When the band of the symmetric C-H stretch of CH3 bonded to N (one mode per cell) at the reacting site after the step O-HfCl3* + MeNH2 → O-HfCl2(NHMe)* + HCl (earlier: HfCl4 binds at O-H and loses Cl as HCl) on (101) surface of α-cristobalite SiO2 with 4.9 Q³ silanols/nm² (1.6 nm² surface cell) is calculated with GGA-PBEsol (remark: another conformer than in r2SCAN+rVV10; the product may have lower forms), the bond length averaged over the stretching bonds is 1.104 Å.

We ran GGA-PBEsol on the band of the antisymmetric Si-Cl stretch of Cl bonded to Si (2 modes per cell) at the reacting site after the step SiCl4(g) → SiCl3* + Cl* (at two bonded surface atoms (bare Si and bare Si)) on Si(110) covered with hydrogen except at the reacting site (1.3 nm² surface cell) (remark: the product may have lower forms) and found that its bond length averaged over the stretching bonds is 2.053 Å.